Co-Ni-Cu compound CoNi3Cu2 in Pmn21, (100) face, film 4.9 angstroms in thickness by EAM (force field) => γ_surf 1.94 J m-2
anti-Ruddlesden-Popper Na4OI2(100) surface, film 6.9 angstroms in thickness by DFT-HSE06 => γ_surf 0.27 J m-2
tantalum vanadium tungsten silicide (TaVWSi6) in Fmm2, (010) face, film 7.9 angstroms in thickness by DFT-HSE06 (remark: doubtful: it includes the strain energy of another functional's geometry) => γ_surf 2.33 J m-2
Sc4Pd2AgIn in R-3m, (10-10) surface, 6.8 Å film by DFT-HSE06 (remark: doubtful: it includes the strain energy of another functional's geometry) => γ_surf 1.31 J m-2
CsCl-type SmRh(110) surface, film 4.8 angstroms in thickness by DFT-PBEsol => γ_surf 0.94 J m-2
Pd8AuZn2 in C2/m, (100) surface, 13.1 Å film by mBEEF (remark: doubtful: it includes the strain energy of another functional's geometry) => γ_surf 1.49 J m-2
francium lithium mercury selenide (FrLiHgSe2) in I-4m2, (100) face, film 4.4 angstroms in thickness by DFT-PBEsol => γ_surf 0.29 J m-2
UHg2 in P6/mmm, (10-10) surface, 4.4 Å film by WC (remark: doubtful: it includes the strain energy of another functional's geometry) => γ_surf 1.07 J m-2
Sc2AuAl3 in P63/mmc, (10-10) surface, 13.9 Å film by BEEF-vdW (remark: doubtful: it includes the strain energy of another functional's geometry) => γ_surf 1.38 J m-2
Ti-Ir-Cu compound Ti4IrCu in P4/mmm, (110) face, film 8.5 angstroms in thickness by DFT-PBEsol => γ_surf 2.25 J m-2
Y3Pt2Ni in P21/m, (010) surface, 8.7 Å film by DFT-HSE06 (remark: doubtful: it includes the strain energy of another functional's geometry) => γ_surf 1.34 J m-2
hafnium tantalum carbide (HfTaC2) in P4/nmm, (101) face, film 9.0 angstroms in thickness by HSE03 (remark: doubtful: it includes the strain energy of another functional's geometry) => γ_surf 3.96 J m-2
Ge3Se2Te(010) surface in P21/m, film 10.1 angstroms in thickness by vdW-DF2 (remark: doubtful: it includes the strain energy of another functional's geometry) => γ_surf 0.21 J m-2
Sc-Pd-Ga compound ScPdGa in Pnma, (001) face, film 11.2 angstroms in thickness by DFT-PBEsol => γ_surf 1.96 J m-2
strontium calcium sulfide (SrCa4S5) in C2/m, (010) face, film 8.1 angstroms in thickness by DFT-r2SCAN => γ_surf 0.98 J m-2
hafnium iron germanide (HfFe4Ge2) in P42/mnm, (100) face, film 3.5 angstroms in thickness by HSE12s (remark: doubtful: it includes the strain energy of another functional's geometry) => γ_surf 1.59 J m-2
Sr-Pt-Zn compound SrPt2Zn4 in P42/mnm, (001) face, film 10.3 angstroms in thickness by DFT-HSE06 (remark: doubtful: it includes the strain energy of another functional's geometry) => γ_surf 1.12 J m-2
platinum nickel silicide (Pt2NiSi4) in R-3m, (11-20) face, film 9.4 angstroms in thickness by SevenNet-0 (machine-learned potential) => γ_surf 0.91 J m-2
NbMnAs in P-62m, (10-10) surface, 22.3 Å film by DFT-PBEsol (remark: not the ground state; doubtful) => γ_surf 2.15 J m-2
hafnium rhodium sulfide (Hf3RhS6) in R-3, (11-20) face, film 9.1 angstroms in thickness by r2SCAN+SOC (remark: doubtful: it includes the strain energy of another functional's geometry) => γ_surf 0.72 J m-2
vanadium tin oxide (VSnO4) in I41md, (100) face, film 9.8 angstroms in thickness by PET-OMat-S (machine-learned potential) => γ_surf 0.69 J m-2
L12 VPd3(111) surface, film 4.4 angstroms in thickness by PET-OMat-S (machine-learned potential) => γ_surf 1.44 J m-2
Sc5GeS5 in C2/m, (100) surface, 11.0 Å film by HISS (remark: doubtful: it includes the strain energy of another functional's geometry) => γ_surf 1.64 J m-2
Ir-Rh compound Ir7Rh3 in C2/m, (010) face, film 3.8 angstroms in thickness by r2SCAN+SOC (remark: doubtful: it includes the strain energy of another functional's geometry) => γ_surf 2.94 J m-2